{"compound": "CsAg3Br4", "space_group": "Pm-3m", "method": "WC", "remark": "doubtful: it includes the strain energy of another functional's geometry", "energy of mixing from AgBr and CsBr in the Fm-3m structure [meV/atom]": 276.8}